According to our DFT code (LDA), the silicon (111) surface strained by +1% with phosphorus on two-thirds of its sites and hydrogen on the rest has an E_graft of 0.138 eV per site, an ionization potential of 5.26 eV and a vacuum level relative to the conduction band minimum of 4.85 eV.

At the VASP (PBE) level, the C-polar (111) surface of zinc-blende SiC with a mixed monolayer (⅓ CH3, ⅔ N) under an applied strain of +0.8% shows an E_graft of -0.411 eV per site, an ionization potential of 4.98 eV and a vacuum level relative to the conduction band minimum of 3.68 eV.

According to VASP (PBE), a (111) diamond face strained by +2% with hydrogen on two thirds of its sites and OH on the rest has an E_graft of 0.335 eV per site, an ionization potential of 3.99 eV and a vacuum level relative to the conduction band minimum of -0.0195 eV.

According to DFT-PBEsol, ⅔ H + ⅓ SH on diamond (111) has an E_graft of 0.284 eV per site.

According to our DFT code (LDA), Br/Ge(111) at +1% strain has an E_graft of -0.652 eV per site.

At the DFT-PBEsol level, ⅔ H + ⅓ CH3 on diamond (111) at −1% strain shows an E_graft of 0.368 eV per site.

According to DFT-PBEsol, (111)-oriented silicon with a mixed monolayer (⅓ SH, ⅔ H) under an applied strain of −2.3% has an E_graft of -0.150 eV per site.

According to DFT-PBEsol, diamond (111) terminated with 2/3 F and 1/3 H under −1% strain has an E_graft of 0.702 eV per site.

At the VASP (PBE) level, mixed CF3/As-terminated Ge(111) (CF3:As = 2:1) shows an E_graft of 0.479 eV per site.

At the DFT code (LDA) level, 1:1:1 F/H/NH2-terminated 3C-SiC(111) (Si face) shows an E_graft of -0.601 eV per site, an ionization potential of 5.55 eV and a vacuum level relative to the conduction band minimum of 4.24 eV.

According to DFT-PBEsol, ⅔ CH3 + ⅓ I on Si(111) at −3% strain has an E_graft of 0.00835 eV per site.

According to our DFT code (LDA), ⅔ Br + ⅓ NC on Si(111) has an E_graft of -0.622 eV per site, an ionization potential of 6.56 eV and a vacuum level relative to the conduction band minimum of 6.09 eV.

At the DFT-PBEsol level, ⅓ H + ⅓ OH + ⅓ SH on Si(111) at +2.8% strain shows an E_graft of -0.331 eV per site.

According to our DFT code (LDA), C-face 3C-SiC(111) terminated with 2/3 ML CN and 1/3 ML As under −3% strain has an E_graft of 0.349 eV per site, an ionization potential of 9.80 eV and a vacuum level relative to the conduction band minimum of 8.72 eV.

At the DFT-PBEsol level, Ge(111) terminated with 2/3 ML CH3 and 1/3 ML CN under +1% strain shows an E_graft of 0.237 eV per site.

At the DFT-PBEsol level, zinc-blende SiC(111) with CN bound to its C face (strain +1%) shows an E_graft of 0.820 eV per site.

At the DFT-PBEsol level, mixed H/Cl-terminated 3C-SiC(111) (C face, H:Cl = 2:1, ε = −0.5%) shows an E_graft of 0.287 eV per site.

At the DFT-PBEsol level, Si(111) terminated with 2/3 ML CH3 and 1/3 ML SiH3 under −3% strain shows an E_graft of 0.290 eV per site.

At the VASP (PBE) level, the Si(111) surface functionalized with an equimolar mixed monolayer of Br, CN and OH shows an E_graft of -0.413 eV per site, an ionization potential of 6.45 eV and a vacuum level relative to the conduction band minimum of 5.87 eV.

According to our DFT code (LDA), a 2:1 mixed CN/CH3 monolayer on the carbon face of cubic (3C) SiC(111) at a strain of −3% has an E_graft of 0.715 eV per site, an ionization potential of 9.71 eV and a vacuum level relative to the conduction band minimum of 8.63 eV.

According to DFT-PBEsol, ⅔ CN + ⅓ Sb on the Si face of 3C-SiC(111) at −1.5% strain has an E_graft of 0.496 eV per site.

According to VASP (PBE), ⅓ H + ⅓ NC + ⅓ OH on the Si face of 3C-SiC(111) has an E_graft of -0.413 eV per site, an ionization potential of 7.55 eV and a vacuum level relative to the conduction band minimum of 6.20 eV.

At the DFT-PBEsol level, Si-face 3C-SiC(111) terminated with 2/3 ML CN and 1/3 ML Sb under −0.5% strain shows an E_graft of 0.442 eV per site.

At the DFT-PBEsol level, bromine on the (111) silicon face of zinc-blende SiC with −1.03% applied strain shows an E_graft of 0.233 eV per site.

At the DFT-PBEsol level, (111)-oriented germanium with a mixed monolayer (⅓ SH, ⅔ H) under an applied strain of +1% shows an E_graft of -0.118 eV per site.

According to DFT-PBEsol, ⅓ As + ⅓ OH + ⅓ Sb on Si(111) at +1.4% strain has an E_graft of -0.559 eV per site.

According to DFT-PBEsol, the +3% strained diamond (111) surface with a mixed 1:1:1 F/H/OLi termination has an E_graft of 0.446 eV per site.

According to DFT-PBEsol, mixed CH3/H-terminated Ge(111) (CH3:H = 2:1) has an E_graft of 0.305 eV per site.

At the DFT-PBEsol level, the (111) silicon face of cubic SiC strained by −0.5% and functionalized with one-third of a monolayer each of bromine, hydrogen and OLi groups shows an E_graft of -0.869 eV per site.

According to DFT-PBEsol, +0.8%-strained cubic SiC(111) with its carbon face fully functionalized by equal numbers of CCH groups, CN groups and H atoms has an E_graft of 0.233 eV per site.

According to DFT-PBEsol, ⅓ CF3 + ⅓ CH3 + ⅓ CN on Ge(111) has an E_graft of 0.388 eV per site.

At the DFT-PBEsol level, ⅓ As + ⅓ CN + ⅓ P on Ge(111) shows an E_graft of 0.313 eV per site.